Calculated properties

tetragonal In2AgNaTe4 (I-42m), (100)-oriented surface, 12.8 Å slab / DFT (r2SCAN) / specific surface energy: 0.52 J/m2
LaPtBi (P63mc), (11-20) surface, 4.7 Å film / DFT (r2SCAN) / VBM depth below vacuum: 3.95 eV
rhombohedral Bi2Se3 (R-3m), hafnium atom occupying a bismuth lattice site (Hf(Bi)), 1/14 substitution / hybrid DFT (HSE06) (remark: doubtful: it includes the strain energy of another functional's geometry) / substitution energy E_sub: -2.36 eV
monoclinic Al15AgNi2Ti3 (Cm) / hybrid DFT (HSE06) / atomic volume: 15.7 A^3/atom
titanite-type CaGe2O5 (C2/c), selenium atom occupying a germanium lattice site (Se(Ge)) (6-fold site), 1/8 substitution / SevenNet-0+D3(BJ) (machine-learned potential) / substitution energy E_sub: 4.77 eV
cubic ZnPtHfMg (F-43m), (110)-oriented surface, 6.8 Å slab / hybrid DFT (HSE06) / N(E) within ~0.2 eV of EF: 0.478 states/eV per atom
tetragonal IrHf2Si2 (P4/mbm), (100)-oriented surface, 6.2 Å slab / optPBE-vdW / workfunction: 4.30 eV
monoclinic In4Al2N4SbP (Cm) / DFT (r2SCAN) / aggregate shear-wave velocity VS: 2.949 km s⁻¹ / Debye temperature from elastic constants: 376.8 K